DFT results

V5W4Cr (P4/mmm, #123) was studied in r2SCAN meta-GGA, where its lattice constant a equals 3.039 Å, its lattice constant c equals 15.17 Å, its density equals 12.36 g/cm³, its mean distance to the nearest neighbour equals 2.621 Å and its shortest distance between two atoms equals 2.569 Å.
A neutral H interstitial in CsH2N (P1, #1) (52-atom host supercell) was studied in DFT-LDA, where its calculated widest gap near the Fermi level equals 1.370 eV and its calculated gap between filled and empty levels equals 0.000 eV.
An atomically thin sheet of VTe2 (R3m, #160) (1L nanosheet) was studied in HSE06+D3(BJ), where its calculated band gap equals 0.63 eV.
N on the O site (site 4 of 7) in SrHgAs2O7 (P-1, #2) (1 of 28 replaced) was studied in HSE06 hybrid DFT, where its calculated widest gap near the Fermi level equals 2.780 eV, its calculated gap between filled and empty levels equals 2.780 eV, its net spin moment of the cell equals 1 μB and its largest spin moment on one atom equals 0.635 μB.
Within DFT (PBEsol), the (0001) surface of Mg4Zn3 (P63/m) (4.6 Å film) (remark: doubtful) is found to have a work function of 3.94 eV.
Sc3Ru4Si (P4/mmm) was studied in DFT (PBEsol), where its density of states within about 0.4 eV of the Fermi level equals 0.727 states/eV per atom.
Within SevenNet-l3i5 (machine-learned potential), a neutral C interstitial in TiIn3 (I4/mmm, #139) (Ti-rich limit, 36-atom supercell) is found to have a formation energy of 0.99 eV.
P on the O site (site 2 of 4) in CaYO4 (Cm, #8) (25% P doping) was studied in r2SCAN meta-GGA, where its mean distance from the doped site to its 4 nearest neighbours equals 3.099 Å and its change in volume per atom equals 24.35 %.
Within DFT (PBEsol), a neutral Ni-on-Ir antisite (next to 12 Ir) in Ir3Ni (P-6m2) (36-atom cell) is found to have a density of states within about 0.4 eV of the Fermi level of 1.395 states/eV per atom.
The (101) face of Ti4RuPd (P4/mmm, #123) (11.7 Å slab) was studied in DFT (PBEsol), where its surface energy equals 2.43 J/m2.
Within r2SCAN meta-GGA, Sr2ZnGeN (P21/m) is found to have a formation energy of -0.65 eV/atom.
Within DFT (PBEsol), Se substituting for S in Rh3Bi2S2 (I213) (1 in 8) is found to have a substitution energy of 0.25 eV.